r²SCAN+rVV10 gives Cs₂GaAlTe₄ (space group C2) a magnetization M of 0.00 μ_B/atom.
r²SCAN gives gadolinium titanium tantalate (GdTiTaO₆) (space group P2₁2₁2₁) (remark: the magnetic order is undecided) a magnetization M of 0.00 μ_B/atom.
HSE gives Ba₂ZrTiO₆ (space group R3̄m) a magnetization M of 0.00 μ_B/atom.
r²SCAN predicts that TiNiPd₂ (space group P6₃/mmc) has a magnetization M of 0.00 μ_B/atom.
r²SCAN predicts that BaAl₄ (space group Imma) has a magnetization M of 0.00 μ_B/atom.
r²SCAN gives hexagonal delafossite copper scandium oxide a magnetization M of 0.00 μ_B/atom.
r²SCAN gives Sc₅Pt₂In₄ (space group Pbam) (remark: the magnetic order is undecided) a magnetization M of 0.03 μ_B/atom.
r²SCAN+rVV10 predicts that NaLiCN₂ (space group P4/nmm) has a magnetization M of 0.00 μ_B/atom.
r²SCAN gives RbYTi2O6 (space group P4/mmm) a magnetization M of 0.00 μ_B/atom.
r²SCAN gives ScP₂O₂N₃ (space group P2₁/c) a magnetization M of 0.00 μ_B/atom.
r²SCAN gives B2 MgRh a magnetization M of 0.00 μ_B/atom.
r²SCAN+rVV10 predicts that Cs₁₂Ag₅BiCuV₅Te₂₄ (space group F222) has a magnetization M of 0.00 μ_B/atom.
r²SCAN gives ScZr₂N₃ (space group P3̄m1) a magnetization M of 0.00 μ_B/atom.
HSE predicts that LaIn3S6 (space group P21/m) has a magnetization M of 0.00 μ_B/atom.
r²SCAN+rVV10 gives Hf₁₂PdZn₄Bi₂ (space group Cmmm) a magnetization M of 0.00 μ_B/atom.
r²SCAN+rVV10 predicts that MgTcO4F (space group C2/c) has a magnetization M of 0.00 μ_B/atom.
r²SCAN predicts that Co₇Si₁₈ (space group C2/m) has a magnetization M of 0.00 μ_B/atom.
GGA-PBEsol gives CaLa₃Ga₄ (space group Pmmn) a magnetization M of 0.00 μ_B/atom.
r²SCAN gives YTh₂CN₂ (space group P3̄m1) a magnetization M of 0.00 μ_B/atom.
r²SCAN predicts that Rb₂LiGdH₆ (space group Fm3̄m) has a magnetization M of 0.00 μ_B/atom.
r²SCAN+rVV10 gives Ca3MgSnTe5 (space group P63mc) a magnetization M of 0.00 μ_B/atom.
r²SCAN predicts that TaNi₂Ru (space group Cmcm) has a magnetization M of 0.20 μ_B/atom.
r²SCAN+rVV10 gives Sn₈Ge₂₃TcTe₃₂ (space group Cm) a magnetization M of 0.00 μ_B/atom.
r²SCAN+U predicts that Ba₇Fe₈PdAs₁₆O₄₄ (space group Pm) has a magnetization M of 0.00 μ_B/atom.
r²SCAN+rVV10 gives Si3C5 (space group P-43m) a magnetization M of 0.00 μ_B/atom.
r²SCAN gives Sn₃GeO₈ (space group P4̄2₁m) a magnetization M of 0.00 μ_B/atom.
r²SCAN predicts that Rb3AgMg4(PO4)4·4H2O (space group P1) has a magnetization M of 0.00 μ_B/atom.
r²SCAN gives MgRhGa2 (space group Fm-3m) a magnetization M of 0.00 μ_B/atom.
r²SCAN+U gives Mg₆ZnVO₈ (space group P4/mmm) a magnetization M of 0.00 μ_B/atom.
r²SCAN gives V₃Ge₂Si₄ (space group C222) (remark: the magnetic order is undecided) a magnetization M of 0.07 μ_B/atom.
r²SCAN gives Ca₇PbO₈ (space group Fm3̄m) a magnetization M of 0.00 μ_B/atom.
r²SCAN predicts that Ta₆Nb₂PbSnB₈ (space group Imm2) has a magnetization M of 0.00 μ_B/atom.